First-principles data

[r2SCAN+rVV10] ZrSnSe4 [Pmn21]: zirconium electric field gradient (Vzz) = 3.75 ×10²¹ V/m², ηQ(Zr) = 0.60, Zr quadrupolar coupling magnitude = 16.0 MHz, highest pure quadrupole resonance frequency of zirconium = 4.51 MHz, tin electric field gradient (Vzz) = 6.06 ×10²¹ V/m², ηQ(Sn) = 0.14
[r2SCAN+U+rVV10] CrRbH2F6 [C2/c, no. 15]: effective mass of electrons = 27.00 mₑ
[HSE] C14H12Br2O2 [C2/c, no. 15]: calculated energy gap = 4.86 eV
[r²SCAN] ordered VW0.5Mo1.5 [Cmmm, no. 65]: (ρλ)_max (worst transport axis) = 10.0 ×10⁻¹⁶ Ω m²
[r²SCAN] anhydrous magnesium oxalate [P2_1/c, no. 14]: average Bader volume per Mg atom = 4.9 Å³, average Bader volume per C atom = 3.7 Å³, average Bader volume per O atom = 14.5 Å³
[r²SCAN] X2-yttrium oxyorthosilicate: effective mass of electrons = 0.64 mₑ
[r²SCAN] PdNiSc3 [P2_1/m, no. 11]: mean net atomic charge of Sc from Bader analysis = 1.42 e, mean net atomic charge of Ni from Bader analysis = -1.65 e, mean net atomic charge of Pd from Bader analysis = -2.61 e
[r²SCAN] SnCa2SbO6 [P2_1/m, no. 11]: average Bader volume per Ca atom = 11.8 Å³, average Bader volume per Sn atom = 10.2 Å³, average Bader volume per Sb atom = 11.4 Å³, average Bader volume per O atom = 13.9 Å³